DFT results

Q: What does r2SCAN molecular dynamics give for the recoil ejection of Al(OH) from the surface of AlN(0001) with OH on three in four of the top Al atoms and H2O on the rest (individual trajectory after a 12.62 eV surface-normal kick toward the vacuum on Al(OH) as a whole, linked to the slab by 3 Al–N bonds, its Al located 2.28 Å below the uppermost atom, 1.00 nm² cell at 0 K) (remark: may be off, as the trajectory didn't conserve energy well)?
A: The outward normal displacement Δz of Al(OH) at 7.32 fs is 0.53 Å, the outward normal displacement Δz of Al(OH) at 15.16 fs is 1.04 Å, the outward normal displacement Δz of Al(OH) at 24.03 fs is 1.50 Å, the outward normal displacement Δz of Al(OH) at 37.53 fs is 2.01 Å, the outward normal displacement Δz of Al(OH) at 58.53 fs is 2.51 Å and the outward normal displacement Δz of Al(OH) at 87.03 fs is 3.02 Å.